[HSE03] Co3Al4 (R-3m): electronic DOS in a window of about ±0.2 eV centered on the Fermi energy = 0.562 states/eV per atom
[HSE06] tetragonal Cu4La3P4O2(101) surface (I4/mmm), 3.9 Å film: electronic DOS in a window of about ±0.2 eV centered on the Fermi energy = 0.162 states/eV per atom
[HSE12] tetragonal SnV2(101) surface (I4/mmm), 15.2 Å film: electronic DOS in a window of about ±0.2 eV centered on the Fermi energy = 0.469 states/eV per atom
[HSE06] NiAs-type ScTe (P63/mmc), (11-20) surface, 10.1 Å film: electronic DOS in a window of about ±0.2 eV centered on the Fermi energy = 0.523 states/eV per atom
[rev-vdW-DF2] TiMo2Al2 (P4/mbm), (100) surface, 13.5 Å film: electronic DOS in a window of about ±0.2 eV centered on the Fermi energy = 0.665 states/eV per atom
[r²SCAN] tetragonal Ir5Ru4V4(100) surface (I4/m), 4.8 Å film: electronic DOS in a window of about ±0.2 eV centered on the Fermi energy = 0.952 states/eV per atom, spin polarization near EF = 5.09 %, largest atomic spin magnetic moment = 0.935 μB
[optB88-vdW] monoclinic PtNbS2Se2 (Pm), two-dimensional crystal, 5 layers: electronic DOS in a window of about ±0.2 eV centered on the Fermi energy = 0.537 states/eV per atom
[r²SCAN] tetragonal Ga5Co4Fe (P4/mmm): electronic DOS in a window of about ±0.2 eV centered on the Fermi energy = 0.513 states/eV per atom, spin polarization near EF = 28.01 %, largest atomic spin magnetic moment = 1.757 μB
[HSEsol] ZnCo2Si, (110)-oriented slab, about 11 Å thick (on the ordered crystal's own axes), with Ni for the outermost Co: electronic DOS in a window of about ±0.2 eV centered on the Fermi energy = 0.319 states/eV per atom, spin polarization near EF = 1.48 %
[LDA] C54 TiGe2 (Fddd), (001) surface, 10.9 Å film: electronic DOS in a window of about ±0.2 eV centered on the Fermi energy = 0.739 states/eV per atom
[HSE06] orthorhombic AlGa2PtLa(100) surface (Imm2), 4.3 Å film: electronic DOS in a window of about ±0.2 eV centered on the Fermi energy = 0.744 states/eV per atom
[PBEsol] tetragonal CuPt3Co2 (P4/mmm): electronic DOS in a window of about ±0.2 eV centered on the Fermi energy = 0.871 states/eV per atom, spin polarization near EF = -52.53 %, modulus of rigidity (Hill average) = 108.2 GPa, VRH Young's modulus = 282.6 GPa, elastic stiffness constant C11 = 438.8 GPa, elastic stiffness constant C12 = 115.5 GPa
[r²SCAN] orthorhombic CrW(001) surface (Imma), 12.8 Å film: electronic DOS in a window of about ±0.2 eV centered on the Fermi energy = 0.727 states/eV per atom
[PBEsol] orthorhombic Sn3Nb2(001) surface (Cmce), 7.1 Å film: electronic DOS in a window of about ±0.2 eV centered on the Fermi energy = 0.698 states/eV per atom
[HSE06] Ti3Cu4Al2 (P-3m1), (11-20) surface, 6.4 Å film: electronic DOS in a window of about ±0.2 eV centered on the Fermi energy = 0.300 states/eV per atom, spin polarization near EF = -3.88 %, largest atomic spin magnetic moment = 1.159 μB
[HSE06] tetragonal AgZr2Hf(110) surface (P4/mmm), 4.4 Å film: electronic DOS in a window of about ±0.2 eV centered on the Fermi energy = 0.855 states/eV per atom